{"compound": "In2Al5P7", "space_group": "R3m", "method": "LDA", "remark": "doubtful: it includes the strain energy of another functional's geometry", "formation energy from the elements [eV/atom]": -0.47}
{"compound": "Na3LuBr6", "space_group": "R3", "method": "r²SCAN+SOC", "formation energy from the elements [eV/atom]": -2.02}
{"compound": "Ge2GaSbSe5", "space_group": "R3m", "method": "rVV10", "formation energy from the elements [eV/atom]": -0.28}
{"compound": "ZnCuAg4", "space_group": "C2/m", "method": "MS-B86bl", "remark": "doubtful: it includes the strain energy of another functional's geometry", "formation energy from the elements [eV/atom]": 0.01}
{"compound": "Nb2MoAu", "space_group": "Fm-3m", "method": "MACE-MPA-0 (machine-learned potential)", "formation energy from the elements [eV/atom]": 0.07}
{"compound": "MgZr2N", "space_group": "R-3m", "method": "HSE06", "remark": "doubtful: it includes the strain energy of another functional's geometry", "formation energy from the elements [eV/atom]": -0.95}
{"compound": "TaNbAl6", "space_group": "P4/mmm", "method": "PET-OMat-S (machine-learned potential)", "formation energy from the elements [eV/atom]": 0.09}
{"compound": "Y2Ag2Ga", "space_group": "Cmmm", "method": "r2SCAN", "formation energy from the elements [eV/atom]": -0.41}
{"compound": "Cu2SnS3", "space_group": "Imm2", "method": "PBEsol", "formation energy from the elements [eV/atom]": -0.37, "observed": "Cu2SnS3 (phase not stated): formation enthalpy -263.79 kJ/mol (298 K, from measured reaction enthalpy plus reference data)"}
{"compound": "CdI3", "space_group": "C2", "method": "LDA", "remark": "doubtful: it relaxed to a cell whose proportions differ from the given one's by over 8%", "formation energy from the elements [eV/atom]": -0.79}
{"compound": "Sr2InO3Cl", "space_group": "P4/nmm", "method": "PBEsol", "formation energy from the elements [eV/atom]": -2.36}
{"compound": "Cd2Hg3ZnS6", "space_group": "Cm", "method": "SevenNet-0 (machine-learned potential)", "formation energy from the elements [eV/atom]": -0.40}